Q: What does rev-vdW-DF2 give for subsurface interstitial N under the Pt(111) surface (the most weakly bound atom of an adsorbed layer of 10.6 N atoms/nm² (5 per cell), with the others left on the surface, most stable site 2.15 to 4.3 Å deep) (remark: this method missed its lab check on pure metals; reference state: metastable, as a structure with two adatoms bonded lies lower)?
A: The relative energy vs. surface N is -0.43 eV.